Computed values

DFT (PBE) predicts that a neutral single vacancy in rhombohedral Pt (No. 166) (referenced to the elemental phases, 27 atoms per supercell, biaxial ε∥ = +2.4% in (111)) (remark: doubtful: it includes the strain energy of another functional's geometry) has a formation enthalpy of 0.6 eV. When Pt (fcc, Fm-3m) is measured, the vacancy formation energy is 1.51 eV (monovacancy, quenching).
LAK gives neutral O in an interstitial position in orthorhombic B3NP2 (No. 44) (30-atom simulation cell, with respect to the elemental phases) (remark: doubtful: it includes the strain energy of another functional's geometry) a formation enthalpy of 0.9 eV.
SevenNet-l3i5 (machine-learned potential) gives a neutral N vacancy (site 6 of 6) in ScGa3Al2N6 (P3m1) (36-atom cell, from the pure elements) a formation enthalpy of 5.6 eV.
AM05 predicts that neutral Te on the Sb site (site 1 of 3) in a sheet of BiSb3Te6 (20-atom simulation cell, with respect to the elemental phases) (remark: doubtful: it includes the strain energy of another functional's geometry) has a formation enthalpy of 1.0 eV.
DFT-LDA predicts that a neutral Al vacancy (next to 2 As and 2 P) in monoclinic GaAl3P3As (No. 8) ((001) biaxial strain ε = -1% (indexed on the ordered crystal's axes), 32 atoms per cell, elemental reference states) (remark: doubtful: it includes the strain energy of another functional's geometry) has a formation enthalpy of 4.4 eV.
DFT-LDA gives neutral Al on the B site in monoclinic AlB2N3 (No. 8) (36-atom simulation cell, with respect to the elemental phases) (remark: doubtful: it includes the strain energy of another functional's geometry) a formation enthalpy of 1.0 eV.
MACE-MPA-0 (machine-learned potential) predicts that a neutral H interstitial in Ge3Si (P-6m2) (32-atom cell, Si-rich) has a formation enthalpy of 1.0 eV.
DFT (PBEsol) predicts that a neutral Se vacancy in hexagonal BeSe (No. 186) ((0001) biaxial strain ε = -3%, 36-atom cell, Se-rich limit) has a formation enthalpy of 4.4 eV.
DFT-LDA predicts that a neutral Cd vacancy (site 4 of 4) in monoclinic BeCd4Zn3Te8 (No. 6) (32-atom simulation cell, with respect to the elemental phases) (remark: doubtful) has a formation enthalpy of 1.9 eV.
SevenNet-l3i5 (machine-learned potential) predicts that a neutral O vacancy in TiSiO4 (F-43m) (24-atom cell, from the pure elements) has a formation enthalpy of 5.8 eV.
PET-OMat-S (machine-learned potential) predicts that a neutral N vacancy (site 1 of 2) in orthorhombic Ti2HfCN2 (No. 44) (30-atom simulation cell, with respect to the elemental phases) has a formation enthalpy of 2.8 eV.
PBE+D3 predicts that a neutral native Ge interstitial in rhombohedral Sn3Ge3N8 (No. 146) (28-atom simulation cell, with respect to the elemental phases) (remark: doubtful: it includes the strain energy of another functional's geometry) has a formation enthalpy of 3.2 eV.
DFT-LDA predicts that neutral Hf on the S site in rhombohedral Hf2CS (No. 166) (28-atom simulation cell, with respect to the elemental phases) (remark: doubtful: it includes the strain energy of another functional's geometry) has a formation enthalpy of 7.8 eV.
SevenNet-l3i5 (machine-learned potential) predicts that neutral F in an interstitial position in orthorhombic Cu2ZnO4 (No. 70) (28-atom simulation cell, with respect to the elemental phases) has a formation enthalpy of 0.1 eV.
DFT (PBEsol) gives a neutral Pd vacancy in tetragonal MnPd (No. 123) (Pd-rich limit, 32-atom supercell) a formation enthalpy of 2.4 eV.
revPBE predicts that neutral P on the As site (site 1 of 3) in trigonal Ga2AsP (No. 156) (36-atom simulation cell, with respect to the elemental phases) (remark: doubtful: it includes the strain energy of another functional's geometry) has a formation enthalpy of -0.3 eV.
PET-OMat-S (machine-learned potential) predicts that a neutral Nb vacancy in TiNbGe4 (Amm2) (30-atom cell, from the pure elements) has a formation enthalpy of 1.1 eV.
SCAN predicts that a neutral Se vacancy in 2H-WSe2 ((0001) biaxial strain ε = +0.8%, 24-atom cell, Se-rich limit) (remark: doubtful: it includes the strain energy of another functional's geometry) has a formation enthalpy of 3.1 eV.
PET-OMat-S (machine-learned potential) predicts that a neutral native Mg interstitial in tetragonal MgCl2 (No. 136) ((001) biaxial strain ε = -1%, 24-atom cell, Mg-rich limit) has a formation enthalpy of 3.1 eV.
BLYP predicts that a neutral Ti vacancy in tetragonal HfTiN2 (No. 123) (32-atom simulation cell, with respect to the elemental phases) (remark: doubtful: it includes the strain energy of another functional's geometry) has a formation enthalpy of 1.6 eV.
DFT-LDA gives a neutral Ge-on-Si antisite (site 12 of 13) in Ge3Si13 (Pm) (32-atom cell, Si-rich) (remark: doubtful: it includes the strain energy of another functional's geometry) a formation enthalpy of -0.1 eV.
MACE-MPA-0 (machine-learned potential) gives a neutral S vacancy (site 1 of 6) in monoclinic PdTaNbS6 (No. 8) (27-atom simulation cell, with respect to the elemental phases) (remark: doubtful: it includes the strain energy of another functional's geometry) a formation enthalpy of 1.7 eV.
DFT (PBEsol) predicts that a neutral S vacancy (site 2 of 4) in a sheet of Mo3S4Se2 (27-atom simulation cell, with respect to the elemental phases) has a formation enthalpy of 3.0 eV.
SCAN predicts that a neutral O vacancy in orthorhombic Li2NiO2 (45-atom simulation cell, with respect to the elemental phases) (remark: doubtful: it includes the strain energy of another functional's geometry) has a formation enthalpy of 4.7 eV.
DFT (PBEsol) gives a neutral Al vacancy in cubic Fe3Al (No. 225) (Fe-rich limit, 32-atom supercell) a formation enthalpy of 2.0 eV.
DFT (PBEsol) gives a neutral Cd vacancy (site 6 of 6) in trigonal Cd6S5Se (No. 156) (36-atom simulation cell, with respect to the elemental phases) a formation enthalpy of 3.3 eV.
SevenNet-l3i5 (machine-learned potential) gives neutral H in an interstitial position in orthorhombic Ga2Al3 (No. 71) (Al-rich limit, 35-atom supercell) (remark: doubtful: it relaxed to a cell whose proportions differ from the given one's by over 8%) a formation enthalpy of 0.1 eV.
DFT (PBE) predicts that neutral H in an interstitial position in rhombohedral NaSbSSe (No. 160) (28-atom simulation cell, with respect to the elemental phases) (remark: doubtful) has a formation enthalpy of 1.1 eV.
DFT (PBE) gives a neutral Sb vacancy (next to 3 Ga and 1 In) in InGa2Sb3 (P3m1) (24-atom cell, from the pure elements) a formation enthalpy of 2.2 eV.
DFT (PBE) gives neutral Ni on the Pt site in trigonal PtNi2 (No. 164) (Pt-rich limit, 27-atom supercell) a formation enthalpy of 0.0 eV.
r2SCAN meta-GGA predicts that neutral Si on the vanadium site in A15 V3Si (V-rich limit, 32-atom supercell) has a formation enthalpy of 1.9 eV.
SevenNet-l3i5 (machine-learned potential) predicts that neutral O in an interstitial position in orthorhombic CaSb2 (No. 63) (Ca-rich limit, 30-atom supercell) has a formation enthalpy of -3.0 eV.